Relaxed structures from a DFT study of the aqueous oxidation of the Si-Si bond of Si(OH)2-Si on an edge of a ten-atom cage cut from silicon and capped with H, as on a (100) face (a cluster model of silicon) by ClO⁻; 3 further explicit waters

They can include metastable forms and fragments. Learned potentials proposed many of the starting structures.

The reactants' complex (1 Cl, 22 H, 6 O and 10 Si atoms, charge -1, singlet), relaxed in B3LYP-D4 in a continuum of water:
39
pbc="F F F"
O 0.275 1.918 -1.592
Si -0.68 0.646 -1.134
O -2.241 0.859 -1.651
Si 0.112 -1.326 -2.127
Si 2.229 -1.863 -1.269
Si 2.117 -2.134 1.059
Si 0.584 -3.838 1.564
Si -1.542 -3.26 0.754
Si -1.406 -3.03 -1.578
Si -2.222 -1.249 1.757
Si -0.703 0.457 1.219
Si 1.399 -0.143 2.071
O -0.585 4.104 -0.559
Cl -0.446 5.374 -1.683
O -3.074 3.189 -0.562
O 1.643 4.017 1.009
O 2.919 2.254 -0.867
H -0.031 2.827 -1.221
H -2.683 1.668 -1.273
H 0.187 -1.165 -3.609
H 3.203 -0.787 -1.606
H 2.716 -3.125 -1.893
H 3.467 -2.506 1.578
H 1.028 -5.12 0.946
H 0.528 -4.041 3.039
H -2.512 -4.344 1.088
H -2.747 -2.706 -2.139
H -0.967 -4.324 -2.171
H -3.585 -0.887 1.277
H -2.304 -1.452 3.231
H -1.153 1.738 1.84
H 2.398 0.932 1.828
H 1.311 -0.353 3.543
H -2.164 3.609 -0.515
H -3.355 3.086 0.359
H 0.81 4.101 0.479
H 2.193 3.416 0.466
H 2.011 2.024 -1.174
H 3.268 1.435 -0.485

The products' complex (1 Cl, 22 H, 6 O and 10 Si atoms, charge -1, singlet), relaxed in B3LYP-D4 in a continuum of water:
39
pbc="F F F"
O -1.694 1.335 1.44
Si -0.277 0.507 1.559
O -0.002 0.039 3.105
Si 1.511 1.849 0.885
Si 3.461 0.563 0.652
Si 3.415 -0.879 -1.204
Si 2.927 0.352 -3.143
Si 0.825 1.375 -2.925
Si 0.934 2.891 -1.136
Si -0.808 -0.289 -2.643
Si -0.33 -1.676 -0.805
Si 1.823 -2.593 -1.002
O -0.382 -0.817 0.604
Cl -2.306 -1.576 4.37
O -3.519 -2.235 1.551
O -3.726 0.147 0.244
O -3.224 1.45 3.834
H -2.448 0.913 0.928
H -0.704 -0.502 3.554
H 1.753 2.905 1.912
H 4.625 1.477 0.481
H 3.688 -0.225 1.896
H 4.769 -1.493 -1.339
H 3.969 1.395 -3.358
H 2.935 -0.554 -4.325
H 0.517 2.138 -4.171
H 1.961 3.915 -1.479
H -0.369 3.594 -0.978
H -2.157 0.328 -2.492
H -0.827 -1.139 -3.867
H -1.353 -2.755 -0.709
H 2.124 -3.446 0.182
H 1.887 -3.449 -2.221
H -2.889 -2.821 1.103
H -3.11 -2.05 2.431
H -3.594 0.002 -0.705
H -3.673 -0.752 0.661
H -3.036 0.525 4.099
H -2.698 1.55 3.014

An intermediate (1 Cl, 22 H, 6 O and 10 Si atoms, charge -1, singlet), relaxed in B3LYP-D4 in a continuum of water:
39
pbc="F F F"
O 2.35 0.96 -1.942
Si 1.194 0.593 -0.757
O 0.145 1.972 -1.187
Si 1.614 1.283 1.468
Si -0.229 2.577 2.134
Si -2.21 1.326 1.963
Si -2.038 -0.499 3.431
Si -0.208 -1.832 2.809
Si 1.716 -0.499 2.991
Si -0.596 -2.627 0.634
Si -0.736 -0.83 -0.861
Si -2.588 0.443 -0.181
O 1.97 -1.083 -0.571
Cl 3.684 -1.241 -0.236
O -0.831 1.641 -3.685
O 1.856 -2.269 -3.073
O 0.737 -0.381 -4.863
H 2.171 1.792 -2.402
H 0.549 2.851 -1.123
H 2.845 2.12 1.626
H -0.105 3.017 3.556
H -0.342 3.817 1.314
H -3.374 2.168 2.375
H -1.859 -0.018 4.831
H -3.295 -1.301 3.396
H -0.106 -2.984 3.757
H 2.935 -1.334 2.818
H 1.754 0.028 4.387
H -1.883 -3.385 0.678
H 0.458 -3.604 0.243
H -1.008 -1.369 -2.226
H -2.909 1.528 -1.148
H -3.808 -0.416 -0.085
H -0.516 1.805 -2.757
H -1.761 1.386 -3.59
H 1.891 -1.882 -2.166
H 1.268 -3.034 -2.991
H 0.19 0.279 -4.382
H 1.08 -0.999 -4.183
